First-principles data

With r²SCAN+rVV10, we obtain for triclinic C10H11NO3S [P-1, no. 2] a density-of-states mass of conduction electrons of 21 m0, a CB effective density of states at 300 K of 2.3e+21 cm^-3, a CB1–CB2 separation of 0.06 eV, a hole effective mass of 6.1 m0, a mdh* of 7.1 m0 and a VB effective density of states at 300 K of 4.7e+20 cm^-3.
Calculations on Y6PdTe2 [P-62m] with r²SCAN+rVV10 yield a ΔEf of -0.9 eV/atom.
With r2SCAN meta-GGA, we obtain for Eu3Al2Ge4 [C2/m] a density of electronic states at εF of 0.27 per eV per atom.
Calculations on monoclinic C12H8Ag2N4 [C2/c, no. 15] with r²SCAN+rVV10 yield a stiffness coefficient c44 of 4.2 GPa, a stiffness coefficient c55 of 18.2 GPa, a stiffness coefficient c66 of 29.8 GPa, a stiffness coefficient c15 of -21.1 GPa, a stiffness coefficient c25 of -15.1 GPa and a stiffness coefficient c35 of -13.0 GPa.
With HSE06 hybrid DFT, we obtain for Ce2Ru2Pb [Cmmm] a calculated electronic band gap of 0.0 eV.
With r²SCAN+U, we obtain for CrSnVO6 [P42nm] a stiffness coefficient c11 of 271 GPa, a stiffness coefficient c12 of 195 GPa, a stiffness coefficient c13 of 154 GPa, a stiffness coefficient c33 of 462 GPa, a stiffness coefficient c44 of 110 GPa and a stiffness coefficient c66 of 219 GPa.
Calculations on monoclinic IrSiS [P21, no. 4] with r2SCAN meta-GGA yield a spin-orbit-corrected cohesive energy E_coh of 5.32 eV/atom.
Calculations on monoclinic VAgP2O7 [P21/c, no. 14] with r²SCAN+U yield a volume of 12 Å3/atom.
Calculations on Hf3TiSn2C2 [P3m1] with r2SCAN meta-GGA yield a density of states at the Fermi level with spin-orbit coupling of 0.41 per eV per atom.
Calculations on triclinic C12H20Cl8N2Ni3O2 [P-1, no. 2] with r²SCAN+rVV10 yield an electric field gradient (EFG) Vzz at nitrogen nuclei of 1.67 ×10²¹ V/m², a N quadrupolar asymmetry parameter ηQ of 0.18, a N NQCC (absolute value) of 0.826 MHz, a maximum nitrogen nuclear quadrupole resonance (NQR) frequency of 0.656 MHz, an electric field gradient (EFG) Vzz at oxygen nuclei of -14.8 ×10²¹ V/m² and an O quadrupolar asymmetry parameter ηQ of 0.69.
Calculations on monoclinic SbNS [P21/c, no. 14] with r²SCAN with spin–orbit coupling yield an energy separation of the spin-split valence bands of 0.00 meV, an α (VB spin splitting) of 0.00 eV Å, a magnitude of the conduction-band spin splitting of 0.00 meV and a CB spin-splitting coefficient α of 0.00 eV Å.
Calculations on cubic Ga12PtSc4 [Im-3m, no. 229] with r2SCAN meta-GGA yield a ΔEf of -0.6 eV/atom.